According to r2SCAN+D3(BJ), a sheet of beta-GaS (P63/mmc) (1 layer) has an electron affinity of 3.73 eV.
According to DFT-HSE06, an isolated sheet of rhombohedral GeSb2Se4 (R3m) (1L) (remark: doubtful) has a calculated smallest direct gap of 0.623 eV.
According to r2SCAN+D3(BJ), cubic MgLiSn (F-43m) has a density of states within about 0.2 eV of the Fermi level of 0.394 states/eV per atom and a mean Fermi velocity of 8.777 10⁵ m/s.
At the DFT (LDA) level, a neutral zirconium vacancy defect (Vac_Zr) in a sheet of Zr2TiSe6 (36-atom simulation cell) (remark: doubtful: the moment doesn't fit the electron count, so bands are partly filled on this k-mesh) shows a net spin moment of the cell of 1.5 μB and a largest spin moment on one atom of 0.251 μB.
According to DFT-PBEsol, trigonal ordered CuIn0.5Ga0.5O2 (P-3m1) has a lattice constant a of 3.137 Å, a lattice constant c of 11.54 Å, a density of 6.340 g/cm³, a mean distance to the nearest neighbour of 1.899 Å and a mean distance from Ga to its 6 nearest neighbours of 2.047 Å.
At the DFT (LDA) level, a substitutional arsenic impurity at the selenium site (As_Se) in trigonal Mg6S5Se (P3m1) (1 out of 4) shows a substitution energy of 2.83 eV.
According to HSE03, tetragonal ordered KAl0.5In0.5Te2 (I-42m) has a calculated band gap of 1.85 eV.
At the DFT-r2SCAN level, the (110) surface of SnSSe (Imma) (10.6 Å film) shows an ionization energy of 6.05 eV.
According to DFT-PBE, a (001) film of NiB (about 9 Å thick, with Al for the outermost B) has a work function of 3.88 eV.
According to MS2, monoclinic ordered Cd0.8Zn0.2Se0.8Te0.2 (Cm) has a calculated gap between filled and empty levels of 0.095 eV.
At the PBE0 level, MgZrTiO5 (Amm2) shows a calculated widest gap near the Fermi level of 5.430 eV and a calculated gap between filled and empty levels of 5.430 eV.
According to DFT-PBE, a neutral Li interstitial in InGa4AlN6 (P3m1) (36-atom cell) has a largest shift of a host atom of 0.122 Å.